Simulation summary

Within BLYP, a neutral Si vacancy (4-fold site) in Ca2Pt4SnSi3 (P-4m2) (30-atom cell) is found to have an electronic DOS in a window of about ±0.4 eV centered on the Fermi energy of 0.451 states/eV per atom.
CrFeIr2 (Pmm2) was studied in r2SCAN+rVV10, where its electronic DOS in a window of about ±0.4 eV centered on the Fermi energy equals 0.893 states/eV per atom.
the Zr-Ta-Co-Ga compound Zr5TaCoGa2 (Cm) (near pair) was studied in PBEsol, where its electronic DOS in a window of about ±0.4 eV centered on the Fermi energy equals 0.963 states/eV per atom and its pair association energy (negative favors association) equals 0.323 eV.
A neutral Au vacancy in lanthanum nickel gold arsenide (La2Ni3AuAs4) (P-4m2) (cell size N_atoms = 40) was studied in PBEsol, where its electronic DOS in a window of about ±0.4 eV centered on the Fermi energy equals 0.444 states/eV per atom.
Within LDA, a neutral Y vacancy in Mg-Y-Pd-Al compound MgY2Pd3Al4 (P-4m2) (cell size N_atoms = 40) is found to have an electronic DOS in a window of about ±0.4 eV centered on the Fermi energy of 0.590 states/eV per atom.
Within r2SCAN+SOC, the neutral C interstitial in iron rhodium sulfide (FeRh2S4) (I4_1/amd) (cell size N_atoms = 28) is found to have an electronic DOS in a window of about ±0.4 eV centered on the Fermi energy of 0.548 states/eV per atom.
Al-site As (next to 9 Al and 3 Mo) in Mo-Al compound MoAl5 (R-3c) (1/40 substitution) was studied in r2SCAN, where its electronic DOS in a window of about ±0.4 eV centered on the Fermi energy equals 0.275 states/eV per atom.
A neutral H vacancy (site 1 of 3) in NpH3 (P-3m1) (48-atom cell) was studied in PBEsol+D3(BJ)-ATM, where its electronic DOS in a window of about ±0.4 eV centered on the Fermi energy equals 1.101 states/eV per atom, its net spin magnetic moment per cell equals 0.000 Bohr magnetons and its highest spin magnetic moment among all atomic sites equals 2.796 Bohr magnetons.